CdZnS2 (Pmc21) / PBEsol / lowest optical phonon at the zone centre (negative if imaginary): 45.09 cm⁻¹ / mean lattice thermal conductivity at 300 K: 12.13 W/(m K) / mean lattice thermal conductivity at 300 K with a single isotope of each element: 12.88 W/(m K)
Rb$_2$CaCl$_2$I$_2$ (I4/mmm, no. 139) / LDA / volume: 34.5 Å³/atom
Sc$_2$HfN (Immm, no. 71), +2.4% biaxial strain in the (001) plane / PBEsol / density of states within about 0.2 eV of the Fermi level: 0.860 states/eV per atom / mean Fermi velocity: 2.666 10⁵ m/s / energy relative to the unstrained cell: 17.07 meV/atom / mean in-plane stress, positive in tension: 6.167 GPa
K$_2$ScSbTe$_3$S (Pm, no. 6), -2.4% uniaxial strain along [001] / r2SCAN (remark: without LO-TO splitting) / top optical phonon: 245 cm-1
Ti$_3$NbNi$_2$ (Fmm2, no. 42) / r2SCAN+rVV10 / volume: 14.7 Å³/atom
trigonal ReVS3Te (P3m1) / SCAN+rVV10 / net moment: 0.19 μB/atom
Al$_4$NP$_2$As (Pmm2, no. 25), -0.5% uniaxial strain along [001] / r2SCAN / lattice constant a: 3.735 Å / lattice constant b: 3.738 Å / lattice constant c: 10.24 Å / density: 3.006 g/cm³ / mean distance to the nearest neighbour: 2.231 Å / shortest distance from As to its first shell of neighbours: 2.388 Å
Ga$_2$PSb (R3m, no. 160), on the lattice of In2PSb / HSE06 / calculated band gap: 0.00 eV